Simulation summary

HSE06 on r2SCAN geometries predicts that a Zn atom (neighbours O at 1.94, 1.98, 1.99 and 2.44 Å; H at 1.78 Å; nearest metal Ga at 2.92 Å; 1.78 Å from the defect) at an O vacancy holding two H (charge 0; as two H on metals; the missing O was bonded to 2 In and 1 Zn; nearest metals In at 2.1 Å, In at 2.5 Å, Zn at 2.5 Å, Zn at 2.6 Å and Zn at 3.7 Å) in low-density amorphous InGaZnO4 (4.75 g/cm³) (remark: such values missed their lab check; a learned potential made the glass) has a ⁶⁷Zn NQCC (C_Q) of 14.4 MHz and an EFG asymmetry parameter η of 0.81.

LAK on r2SCAN geometries predicts that a Zn atom (bonded to 4 O; 2.76 Å from the defect) at interstitial H (charge -1; as a hydroxyl; nearest metals In at 2.5 Å, Zn at 2.7 Å, Zn at 2.7 Å, Zn at 2.7 Å and Zn at 2.7 Å) in In-Ga-Zn oxide (amorphous, 1:1:4 metal atomic ratio) (remark: such values missed their lab check; a learned potential made the glass; metals trap two of the electrons, and in HSE06 such forms are almost never as stable as charge +1; includes a lasting rearrangement of the glass) has a ⁶⁷Zn NQCC (C_Q) of 17.0 MHz.

LAK on r2SCAN geometries predicts that a Zn atom (bonded to 4 O; 3.77 Å from the defect) at an O vacancy holding one H (charge +1; as H on metal; the missing O was bonded to 2 Ga and 2 Zn; nearest metals Ga at 1.8 Å, Ga at 2.3 Å, Zn at 2.3 Å, Zn at 2.5 Å and Zn at 3.2 Å) in amorphous In-Ga-Zn oxide (In:Ga:Zn = 1:3:6) (remark: such values missed their lab check; a learned potential made the glass) has a ⁶⁷Zn NQCC (C_Q) of 22.9 MHz.

LAK on r2SCAN geometries predicts that a Zn atom (bonded to 5 O at 1.96 to 2.29 Å) in amorphous ternary oxide containing indium and zinc in a mole ratio of 1 to 3 (defect-free, quenched sample 2) (remark: such values missed their lab check; a learned potential made the glass) has a ⁶⁷Zn NQCC (C_Q) of -17.3 MHz.